Calculated properties

r2SCAN+rVV10 run on clean NiSi(010) surface (indexed in Pnma with b as the shortest axis), surface Ni atom (bonded to 4 Si, and to Cl of the adsorbate; 0.2 Å above the adsorbate-free surface's top heavy atom) beside reacted WCl6 (split into Cl4W (on Ni and Si) and 2 × Cl (on Si)), adsorption density 0.89 nm⁻² (remark: the thin slab distorts; the surface is metastable, as it has a lower form; other products may be lower) finished: shortest Ni–Si bond = 2.25 angstrom, Ni-Si bond length (max) = 2.37 angstrom, d(Ni–Cl_ads) = 2.30 angstrom